Simulation summary

With harmonic transition-state theory on rev-vdW-DF2, we obtain for the reaction HCO* → CH* + O* on Si-terminated Mo3Si(110) precovered with 17.7 Si per nm² (1.35 nm² cell) (remark: this method missed its lab check on clean surfaces' barriers; the surface itself rearranges; an adsorbed state may be short-lived; the search may have missed a lower arrangement of the layer) a log10 of the reverse rate constant in s⁻¹ at 300 °C, per site at unit coverages of -5.9. Calculations on La on Zr's site next to Ti on Zr's site in monoclinic ZrO2 in P21/c (charge 0, spin 1/2, about C1 symmetry, nucleus: O with 1 Ti at 1.89 Å, 1 Zr at 2.14 Å, 1 O at 2.16 Å and 1 La at 2.50 Å, 2.16 Å from the atom with the most spin) with HSE06 (remark: a lower, rearranged state exists) yield an isotropic part of the ¹⁷O hyperfine tensor of -55.6 MHz, a ¹⁷O dipolar hyperfine coupling T (A∥ = a_iso + 2T) of -52.7 MHz, an oxygen-17 quadrupole coupling constant (QCC) of -4.68 MHz, a η of 0.75, a local spin population from Voronoi analysis of 0.323 electrons and an integrated s spin density inside the atomic PAW sphere of 0.009 electrons. Calculations on an O vacancy near the interface of Al2SiO5 on GaN(0001) (5.0 Å into the amorphous Al2SiO5 from interface 1, the Ga face, (0001), of GaN against Al2SiO5, total charge 0, reaction: the O vacancy + H2 → 2 H on its cations) with RPBE + transition-state theory with a kT/h prefactor (remark: one path at one site in one model; may include a change elsewhere in the stack; not checked against measurements) yield a log10(k_forward [s⁻¹]), ZPE included, at 125 °C of -8.8, a log10(k_forward [s⁻¹]), ZPE included, at 400 °C of 0.3, a decadic logarithm of the ZPVE-corrected rate constant of the reverse reaction in s⁻¹ at 125 °C of -14.0 and a decadic logarithm of the ZPVE-corrected rate constant of the reverse reaction in s⁻¹ at 400 °C of -2.8. Calculations on the recoil ejection of HfF from the surface of HF-dosed clean amorphous HfO₂, 0.8 HF/nm² (kick along the outward normal to the group HfF as a whole, which has 5 Hf-O bonds to the surface and whose Hf lies 2.00 Å below the highest atom, 1.19 nm² cell at 0 K, one trajectory after a recoil of 27.29 eV, the departing fragment being the kicked atoms with any ligands that hung on them, less any that have broken away) with r²SCAN molecular dynamics (remark: a learned potential made the glass) yield a spin moment integrated in the departing fragment's atomic spheres at 10.3 fs of 0.00 μ_B, a spin moment integrated in the departing fragment's atomic spheres at 20.8 fs of 0.00 μ_B, a spin moment integrated in the departing fragment's atomic spheres at 31.3 fs of 0.00 μ_B, a spin moment integrated in the departing fragment's atomic spheres at 44.8 fs of 0.00 μ_B, a spin moment integrated in the departing fragment's atomic spheres at 58.3 fs of 0.00 μ_B and a spin moment integrated in the departing fragment's atomic spheres at 73.3 fs of 0.00 μ_B. Calculations on Ge on Mg's site in MgZn7Se8 in F-43m (an ordered alloy) with HSE06 yield a distance between Ge and its nearest neighbor Se in the +2 charge state of 2.39 Å, a Ge off-site displacement, q = +2 of 0.00 Å, a distance between Ge and its nearest neighbor Se in the 0 charge state of 2.62 Å and a Ge off-site displacement, q = 0 of 0.21 Å. Calculations on the band of the free N-H stretch of hydrogen-bonded NH2 bonded to Hf and Si (one mode per cell) at the reacting site after the step N-H* + HfCl4 → N-HfCl3* + HCl on (10-10) face of beta-Si₃N₄ carrying 4.5 NH₂ sites and 4.5 NH sites per nm² (1.3 nm² cell) with rev-vdW-DF2 (remark: the product may have lower forms) yield a mean bond distance of the stretching bonds of 1.028 Å. With LAK ΔSCF on r²SCAN geometries, we obtain for an O atom (neighbours Ga at 1.89 Å (which has 4 O), Ga at 1.93 Å (4 O), Ga at 1.98 Å (4 O); 2.02 Å from the defect) at an O vacancy (charge +2; the missing O was bonded to 3 Ga; nearest metals Ga at 2.3 Å, Ga at 2.3 Å, Ga at 2.5 Å, Ga at 3.1 Å and Ga at 3.1 Å) in Ga₂O₃ with an amorphous structure (remark: not checked against measurements; a learned potential made the glass; without the cell's charged background, about 0.2 eV higher per unit of positive charge) an O 1s binding energy relative to the average for oxygen in the defect-free film of 0.56 eV. Calculations on heavily Ta-doped α-Ga₂O₃ (R-3c), [Ta] = 6.5×10²⁰ cm⁻³ (1.56% of Ga sites) (periodic array of neutral dopants, at the undoped r2SCAN lattice, site symmetry 1, no spin-orbit coupling) with TASK on r²SCAN geometries (remark: not checked against measurements; another form is close in energy, and other methods may prefer it; dopant states pin the Fermi level, so the carrier count is an estimate) yield a Ta share of the CB edge of 0.5 % and a CB edge exchange splitting (minority spin minus majority spin) of 0.013 eV. With r2SCAN, we obtain for an excess K atom in non-crystalline ZrB₂ (relaxed from the largest voids, mean over sites) (remark: not checked against measurements; a learned potential made the glass) an insertion energy relative to bulk K of 4.07 eV. With harmonic transition-state theory on optB88-vdW//rev-vdW-DF2, we obtain for the reaction Hf(NH2)(Cp)* → HfCp(NH)* + H* on Hf/N-terminated HfN(100) (remark: the same calculation in rev-vdW-DF2 missed its lab check on barriers; the barrier may be too low, as DFT didn't follow the whole path) a log10 of the forward rate coefficient in s⁻¹ at 200 °C of 6.4, a log10 of the forward rate coefficient in s⁻¹ at 300 °C of 7.5, a log10 of the forward rate coefficient in s⁻¹ at 400 °C of 8.3 and a log10 of the reverse rate constant in s⁻¹ at 300 °C, per site at unit coverages of 2.7. With rev-vdW-DF2, we obtain for the reaction SiCl4* → SiCl3* + Cl* on Si-terminated PtSi(011) (axes b < a < c) precovered with 3.8 PF3 per nm² (1.58 nm² cell) (remark: this method missed its lab check on clean surfaces' barriers; the layer has a lower arrangement that the search missed; the barrier may be too high, as the path starts above the reactants' lowest state; the surface itself rearranges; the layer rearranges into a higher form than its reference, and a lower one may exist) a transition-state energy relative to the adsorbed reactant of 1.22 eV and an apparent activation barrier, referenced to the gas-phase reactant of 0.86 eV. Calculations on surface decomposition of CH₃Br* to CH₃* + Br* on the Si termination of Mo₅Si₃(110) with rev-vdW-DF2 (remark: not checked against measurements) yield a reaction energy with each species adsorbed separately of -1.84 eV. Calculations on MoOCl₃ on the (110) surface of molybdenum precovered with 10.7 NH species per nm² (1.12 nm² cell) with optB88-vdW//rev-vdW-DF2 (remark: the same calculation in rev-vdW-DF2 missed its lab check on clean surfaces; the layer rearranges into a higher form than its reference, and a lower one may exist; it may split as it lands) yield an E_ads (negative if bound) of -2.83 eV. Calculations on the band of the Al-N stretch of NH2 bonded to Al (mixed with the motion of the slab's own bonds; 5 modes per cell) at the reacting site before the step N-H* + N-Hf(NH2)3* → (N)2Hf(NH2)2* + NH3 (earlier: HfCl4 binds at N-H and loses Cl as HCl, then NH3 replaces the grafted group's Cl with NH2, releasing HCl (three times)) on AlN(10-10) with NH₂ and H coadsorbed one per site on all first-layer Al and N atoms respectively (0.9 nm² cell) with PBEsol (remark: another conformer than in r2SCAN+rVV10) yield an intensity-weighted band center in the harmonic approximation of 729 cm⁻¹. With HSE06, we obtain for an O vacancy with added H near the interface of orthorhombic Hf₀.₅Zr₀.₅O₂(100) on amorphous SiO₂ (0.7 Å into the orthorhombic Hf0.5Zr0.5O2 from interface 1) (remark: one site in one model; the defect moves or rebonds away from this site; the passivant doesn't stay bonded at the defect; includes a wider rearrangement of the stack; its depth differs with its charge; not checked against measurements) a defect passivation reaction energy, H₂ molecule chemical-potential reference, exothermic negative, EF at midgap of orthorhombic Hf₀.₅Zr₀.₅O₂ of -0.61 eV. Calculations on an F atom (bonded to B, and to W of the surface; one of 3 alike) of intact adsorbed BF3 on bare W(110) (coverage 0.88 per nm²) with RPBE ΔSCF on r²SCAN+rVV10 geometries (remark: not checked against measurements) yield a F 1s BE shift (after adding the work function of the surface without adsorbates, reference: F attached to B in BF₃ vapor) of -3.89 eV.